Relaxed structures from a DFT study of one impact of a neutral 50 eV Ar atom on bare α-quartz SiO2(0001), closed by siloxane bridges; incident along the normal, on a line that passes 1.66 Å from O at the top and 1.59 Å from O 0.2 Å below the top

They can include metastable forms, forms that only their symmetry keeps from distorting, and reference structures, such as a clean host or a free molecule. Many lattices were held, and may come from another functional. Learned potentials proposed many of the starting structures, and made any amorphous part.

A slab after an impact (1 Ar, 14 H, 77 O and 35 Si atoms), relaxed in r2SCAN with the first 49 atoms held:
127
Lattice="6.4392 11.153 0 -12.8784 0 0 0 0 21.9" pbc="T T F"
O -7.98 0.035 2
H 0.004 0.703 2.009
O 0.299 1.628 2
H -4.596 2.296 2.009
O -4.301 3.221 2
H -9.195 3.89 2.009
O -8.9 4.815 2
H -0.916 5.483 2.009
O -0.621 6.408 2
H -5.515 7.076 2.009
O -5.221 8.001 2
H 2.764 8.669 2.009
O 3.058 9.595 2
H -1.836 10.263 2.009
H -6.244 0.006 2.192
H -10.844 1.599 2.192
H -2.565 3.192 2.192
H -7.164 4.786 2.192
H 1.115 6.379 2.192
H -3.485 7.972 2.192
H 4.794 9.565 2.192
O -5.337 0.274 2.441
O -9.937 1.867 2.441
O -1.658 3.46 2.441
O -6.257 5.053 2.441
O 2.022 6.647 2.441
O -2.578 8.24 2.441
O -7.177 9.833 2.441
Si -8.772 0.968 3.098
Si -0.493 2.562 3.098
Si -5.092 4.155 3.098
Si 3.186 5.748 3.098
Si -1.413 7.341 3.098
Si -6.012 8.935 3.098
Si 2.267 10.528 3.098
O -3.202 0.513 3.697
O -7.801 2.107 3.697
O 0.478 3.7 3.697
O -4.122 5.293 3.697
O -8.721 6.887 3.697
O -0.442 8.48 3.697
O -5.042 10.073 3.697
O -0.869 1.538 4.291
O -5.468 3.131 4.291
O -10.068 4.724 4.291
O -1.789 6.317 4.291
O -6.388 7.911 4.291
O 1.891 9.504 4.291
O -2.709 11.097 4.291
Si -2.167 0.795 4.914
Si -6.774 2.393 4.914
Si 1.548 3.919 4.9
Si -3.067 5.535 4.9
Si -7.702 7.202 4.918
Si 0.619 8.709 4.893
Si -3.979 10.308 4.904
O -10.892 2.503 5.539
O -2.637 4.125 5.542
O 1.031 7.282 5.515
O -3.564 8.876 5.51
O 4.704 10.566 5.603
O -6.414 1.009 5.681
O -7.26 5.868 5.673
O -7.47 3.407 5.948
O -10.987 0.017 6.145
O -2.827 1.661 6.108
O 0.933 4.779 6.117
O -3.716 6.383 6.106
O 4.493 8.088 6.079
O -0.02 9.581 6.083
Si -10.976 1.493 6.799
Si -2.744 3.118 6.796
Si -7.372 4.763 6.822
Si 0.95 6.256 6.756
Si -3.67 7.855 6.752
Si 4.582 9.516 6.809
Si -0.027 11.006 6.821
O -0.355 6.332 7.721
O 2.207 6.57 7.735
O -4.971 7.98 7.72
O -2.408 8.103 7.737
O -5.219 0.045 7.844
O 0.585 1.57 7.751
O -9.758 1.813 7.836
O -4.006 3.253 7.815
O -1.464 3.366 7.76
O -8.637 4.737 7.85
O -6.11 5.02 7.821
O 3.316 9.616 7.821
O -7.019 9.745 7.776
O -1.332 10.986 7.796
Ar -6.755 2.359 8.25
Si -0.389 6.152 9.346
Si -4.995 7.797 9.343
Si 0.529 1.363 9.373
Si -4.041 3.031 9.442
Si -1.312 3.437 9.379
Si -5.942 5.094 9.443
Si 2.319 6.685 9.355
Si -2.281 8.174 9.356
Si 3.314 9.393 9.44
Si -6.864 9.823 9.391
Si -1.34 10.864 9.429
Si -5.056 0.222 9.456
Si -9.658 1.862 9.468
Si -8.698 4.602 9.481
O -0.258 4.595 9.748
O -4.071 1.453 9.765
O -4.891 6.255 9.764
O 3.381 7.817 9.755
O -1.239 9.304 9.797
O -5.796 10.958 9.755
O -0.828 2.002 9.932
O -1.767 6.75 9.917
O -6.347 8.405 9.946
O -9.1 0.437 9.979
O -8.727 3.069 9.968
O 2.828 5.295 9.981
O 0.856 6.976 9.969
O -3.717 8.544 9.983
O -6.504 0.407 10.142
O -11.118 2.108 10.094
O -2.731 3.714 10.087
O -5.316 3.757 10.092
O -7.393 5.321 10.117
O 1.996 10.026 10.086
O 4.596 10.126 10.091
